Calculated properties

1. BaPt2Si2 (barium platinum silicide) (C2/c): r2SCAN meta-GGA (remark: metallic, and in good metals electrons carry most of the heat) Pugh's ratio B/G 2.77, compressional wave velocity 4.29 km/s, shear wave velocity 2.12 km/s, Debye-averaged speed of sound 2.37 km/s, θ_Debye 254 K, minimal lattice thermal conductivity (k_min) 0.61 W/(m·K)
2. LaCaON (P4/mmm): HSE06 hybrid DFT computed lowest direct bandgap 1.39 eV, computed SOC-corrected band gap 0.90 eV, computed spin-orbit-corrected direct band-gap energy 1.21 eV
3. SrBa3As2N (Immm): r2SCAN+rVV10 Fermi-level DOS projected onto Ba 5d orbitals (per eV per Ba atom) 0.12, Fermi-level DOS projected onto Sr 4d orbitals (per eV per Sr atom) 0.064, Fermi-level DOS projected onto As 4s orbitals (per eV per As atom) 0.003, Fermi-level DOS projected onto As 4p orbitals (per eV per As atom) 1.18, Fermi-level DOS projected onto N 2p orbitals (per eV per N atom) 0.70
4. Mg-Ni-Cu compound Mg6NiCu (Amm2): r2SCAN meta-GGA theoretical density 3.08 g/cm³
5. YZrGe (P4/nmm): r2SCAN meta-GGA Fermi-level density of states 0.67 per eV per atom
6. CuRhLa2As2O2 (P-4m2): r2SCAN meta-GGA worst-axis ρ_0λ 535 ×10⁻¹⁶ Ω m²
7. Pd-Pt-In compound Pd5Pt6In (Immm): r2SCAN meta-GGA lightness in the CIE L*a*b* color space 87, colour parameter a* 1, b* value 4, C* 4
8. BiK9P4S16 (P21212): r2SCAN+rVV10 mean Bader atomic volume of potassium 21.3 Å^3, mean Bader atomic volume of bismuth 22.5 Å^3, mean Bader atomic volume of phosphorus 10.0 Å^3, mean Bader atomic volume of sulfur 32.4 Å^3
9. EuRuP2O8 (C2/m), Mössbauer hyperfine parameters of 151Eu: r2SCAN meta-GGA Eu isomer shift δ (vs. EuF3) -7.2 mm/s
10. PbZn(SO4)2 (R-3): HSE06 hybrid DFT computed band gap E_g 6.06 eV
11. Y3Al3Si2 (yttrium aluminum silicide) (Cmcm): r2SCAN meta-GGA 4d-projected electron count per Y site in the occupied bands 2.2, DOS-weighted average of E − E_F over occupied Y 4d states -2.09 eV, 3p-projected electron count per Al site in the occupied bands 2.2, DOS-weighted average of E − E_F over occupied Al 3p states -3.07 eV, 3p-projected electron count per Si site in the occupied bands 3.1, DOS-weighted average of E − E_F over occupied Si 3p states -3.30 eV
12. La2CuSi3 (Imm2): r2SCAN meta-GGA d_NN(Cu–Si) 2.35 Å, nearest-neighbour Si–Si distance 2.38 Å, d_NN(La–Cu) 3.16 Å, d_NN(La–Si) 3.16 Å